* cubic MoTl₂SiF₆ [No. 225]: HSE06 net magnetic moment 0.00 μB/atom